Calculated properties

[r²SCAN] Ti₂Ni₂IrCuAl₂ (P4̄m2, #115): electrons per atom (filled shells, Cu 3d) = 9.7, band centre from the Fermi level (filled shells, Cu 3d) = -3.94 eV, electrons per atom (filled shells, Al 3p) = 2.7, band centre from the Fermi level (filled shells, Al 3p) = -3.85 eV
[r²SCAN] ordered Ga₁.₅Al₀.₅O₃ (R3̄, #148): electrons per atom (filled shells, Ga 4s) = 0.5, band centre from the valence band top (filled shells, Ga 4s) = -5.57 eV, electrons per atom (filled shells, Ga 4p) = 0.7, band centre from the valence band top (filled shells, Ga 4p) = -3.49 eV, electrons per atom (filled shells, Al 3p) = 0.6, band centre from the valence band top (filled shells, Al 3p) = -3.40 eV
[r2SCAN+rVV10] Y₆IrTe₅ (C2/m, #12): electrons per atom (filled shells, Te 5p) = 4.6, band centre from the Fermi level (filled shells, Te 5p) = -3.88 eV
[r2SCAN+rVV10] Hg₅In₄Cl₄ (C2/m, #12): electrons per atom (filled shells, Hg 5d) = 10, band centre from the Fermi level (filled shells, Hg 5d) = -7.36 eV, electrons per atom (filled shells, In 5s) = 1.6, band centre from the Fermi level (filled shells, In 5s) = -4.35 eV, electrons per atom (filled shells, In 5p) = 1.4, electrons per atom (filled shells, Cl 3p) = 5.4
[r²SCAN] HfTiMn (Imma): electrons per atom (filled shells, Hf 5d) = 3.1, band centre from the Fermi level (filled shells, Hf 5d) = -1.39 eV, electrons per atom (filled shells, Ti 3d) = 3.0, band centre from the Fermi level (filled shells, Ti 3d) = -1.28 eV, electrons per atom (filled shells, Mn 3d) = 5.7, band centre from the Fermi level (filled shells, Mn 3d) = -2.39 eV
[r²SCAN] Hf2CN (P4/mmm): electrons per atom (filled shells, Hf 5d) = 2.5, band centre from the Fermi level (filled shells, Hf 5d) = -4.47 eV, electrons per atom (filled shells, C 2p) = 3.4, band centre from the Fermi level (filled shells, C 2p) = -3.87 eV, electrons per atom (filled shells, N 2p) = 4.1, band centre from the Fermi level (filled shells, N 2p) = -5.42 eV
[r2SCAN+rVV10] As₂SeS₂ (P2₁/c, #14): electrons per atom (filled shells, As 4s) = 1.8, band centre from the valence band top (filled shells, As 4s) = -10.37 eV, electrons per atom (filled shells, As 4p) = 2.8, electrons per atom (filled shells, Se 4p) = 4.3, band centre from the valence band top (filled shells, Se 4p) = -2.67 eV, electrons per atom (filled shells, S 3p) = 4.4
[r²SCAN] Sr₂Pt₄Ga₃As (P4̄m2, #115): electrons per atom (filled shells, Pt 5d) = 9.1, band centre from the Fermi level (filled shells, Pt 5d) = -3.54 eV, electrons per atom (filled shells, Ga 4s) = 1.4, band centre from the Fermi level (filled shells, Ga 4s) = -6.78 eV, electrons per atom (filled shells, Ga 4p) = 2.3, band centre from the Fermi level (filled shells, Ga 4p) = -3.40 eV
[r²SCAN] V₂WCr₃ (Cmmm, #65): electrons per atom (filled shells, V 3d) = 3.9, band centre from the Fermi level (filled shells, V 3d) = -1.57 eV, electrons per atom (filled shells, W 5d) = 5.0, band centre from the Fermi level (filled shells, W 5d) = -2.65 eV, electrons per atom (filled shells, Cr 3d) = 5.2, band centre from the Fermi level (filled shells, Cr 3d) = -1.69 eV
[r²SCAN] BaLaAlO₄ (P2₁2₁2₁, #19): electrons per atom (filled shells, Al 3p) = 0.7, band centre from the valence band top (filled shells, Al 3p) = -2.45 eV, electrons per atom (filled shells, O 2p) = 5.1, band centre from the valence band top (filled shells, O 2p) = -1.43 eV
[r2SCAN+rVV10] Ca₅GeBi₂ (Pnma, #62): electrons per atom (filled shells, Ge 4s) = 1.7, band centre from the valence band top (filled shells, Ge 4s) = -7.38 eV, electrons per atom (filled shells, Ge 4p) = 4.5, band centre from the valence band top (filled shells, Ge 4p) = -0.91 eV, electrons per atom (filled shells, Bi 6s) = 1.8, band centre from the valence band top (filled shells, Bi 6s) = -10.24 eV
[r²SCAN] Tb2S3 (Pnma): electrons per atom (filled shells, Tb 5d) = 1.8, electrons per atom (filled shells, S 3p) = 4.7, band centre from the valence band top (filled shells, S 3p) = -2.32 eV
[r2SCAN+rVV10] Rb₂Au₂TiS₄ (P4₂/mcm, #132): electrons per atom (filled shells, Rb 4p) = 6.0, band centre from the valence band top (filled shells, Rb 4p) = -11.48 eV, electrons per atom (filled shells, Au 5d) = 9.6, band centre from the valence band top (filled shells, Au 5d) = -3.99 eV, electrons per atom (filled shells, Ti 3d) = 2.8, band centre from the valence band top (filled shells, Ti 3d) = -3.06 eV
[r2SCAN+rVV10] C₈H₆Cl₂LiN₂O₅ (P1̄, #2): electrons per atom (filled shells, C 2p) = 2.3, band centre from the valence band top (filled shells, C 2p) = -5.95 eV, electrons per atom (filled shells, O 2p) = 4.9, band centre from the valence band top (filled shells, O 2p) = -4.32 eV, electrons per atom (filled shells, N 2p) = 3.5, band centre from the valence band top (filled shells, N 2p) = -4.02 eV
[r2SCAN+rVV10] La₄Sb₃Se (P2/c, #13): electrons per atom (filled shells, La 5d) = 2.0, electrons per atom (filled shells, La 4f) = 0.2, band centre from the Fermi level (filled shells, La 4f) = -1.94 eV, electrons per atom (filled shells, Sb 5s) = 1.5, band centre from the Fermi level (filled shells, Sb 5s) = -9.08 eV, electrons per atom (filled shells, Sb 5p) = 3.7
[r²SCAN] AgInSiS₄ (I4̄, #82): electrons per atom (filled shells, S 3p) = 4.7, band centre from the valence band top (filled shells, S 3p) = -2.63 eV